DFT results

Crystal, Space group, Theory, Result
Ba₃Hf₂ZrO₉, P3̄m1, HSE06, theoretical VBM–CBM gap 5.01 eV
BaGaSiH, P63/mmc, r2SCAN, magnetization M 0.00 μB per atom
Mn₂Al₃, P4₁32, r2SCAN, average volume per atom 14.0 Å3/atom
Y₂GeCl₂, P3̄m1, HSEsol, average volume per atom 26.8 Å3/atom
TlOs(SO₄)₂, C2/m, r2SCAN, maximum local magnetic moment 0.53 Bohr magnetons; magnetic polarization J 0.00 T; E(lowest non-FM order) − E(FM) -19 meV per magnetic atom
Mo₂ZnN, P6₃/mmc, PBE, average volume per atom 12.8 Å3/atom
ilmenite-type NaMgCl₃, -, r2SCAN, r2SCAN high-frequency relative permittivity 2.61
K₂ReI₆, Fm3̄m, PBE, maximum local magnetic moment 2.00 Bohr magnetons; magnetic polarization J 0.00 T; E(lowest non-FM order) − E(FM) -27 meV per magnetic atom